First-principles data

Compound  System  Functional  Remark  Oxygen-17 quadrupolar coupling C_Q [MHz]  EFG tensor asymmetry
InGaZnO4 quenched into the amorphous state at 3 K ps⁻¹  O atom (neighbours Ga at 1.93 Å (which has 5 O), Zn at 2.00 Å (4 O), Ga at 2.00 Å (5 O), In at 2.32 Å (6 O); 2.28 Å from the defect) at an O vacancy holding one H (charge -1; as H on metal; the missing O was bonded to 1 In, 1 Ga and 2 Zn; nearest metals Zn at 1.6 Å, Zn at 1.9 Å, Ga at 2.2 Å, In at 2.6 Å and Ga at 3.0 Å)  HSE06 on r2SCAN geometries  such values missed their lab check; a learned potential made the glass; metals trap two of the electrons, and in HSE06 such forms are almost never as stable as charge +1  2.16  0.32